With r²SCAN-D4//ωB97X-D3(BJ), we obtain for gaseous Ni(CO)2(py) (name: dicarbonyl(pyridine)nickel) (remark: not checked against measurements; the double hybrid and the other functionals disagree) an IE_v of 7.36 eV and an adiabatic IP of 6.97 eV.
Calculations on gaseous Cu(nacnac)(NH3) (name: ammine(N,N'-dimethyl-2,4-pentanediiminato)copper) with r²SCAN-D4//ωB97X-D3(BJ) (remark: not checked against measurements) yield an IE_v of 5.89 eV and an adiabatic IP of 5.84 eV.
With CCSD(T)//ωB97X-D3(BJ), we obtain for gaseous InBr2 (name: indium dibromide) (remark: not checked against measurements) an IE_v of 8.66 eV, an adiabatic IP of 7.81 eV, a vertical electron affinity of 2.77 eV, an AEA of 3.37 eV and a vertical detachment energy of the anion of 3.74 eV.
Calculations on gaseous GaBr3 (name: gallium tribromide) with PBE0-D3(BJ)//ωB97X-D3(BJ) yield an IE_v of 10.44 eV.
Calculations on gaseous TaF5(PH3) (name: pentafluoro(phosphine)tantalum) with ωB97M-V//ωB97X-D3(BJ) (remark: not checked against measurements) yield an IE_v of 12.00 eV, an adiabatic ionisation energy (cation relaxes to weakly associated fragments) of 9.84 eV, a vertical electron affinity of 0.17 eV, an AEA of 0.90 eV and a vertical detachment energy of the anion of 1.75 eV.
Calculations on gaseous CF3O (name: trifluoromethoxy radical) with PBE0-D3(BJ)//ωB97X-D3(BJ) (remark: not checked against measurements) yield an IE_v of 13.58 eV, a vertical electron affinity of 3.36 eV and a vertical detachment energy of the anion of 5.31 eV.
With ωB97M-V//ωB97X-D3(BJ), we obtain for gaseous TiF(OH) (name: fluoro(hydroxo)titanium) (remark: not checked against measurements) an IE_v of 7.44 eV, an adiabatic IP of 7.25 eV, a vertical electron affinity of 0.69 eV, an AEA of 0.77 eV and a vertical detachment energy of the anion of 0.78 eV.
Calculations on gaseous GeF3I (name: trifluoroiodogermane) with CCSD(T)//ωB97X-D3(BJ) yield an IE_v of 11.07 eV.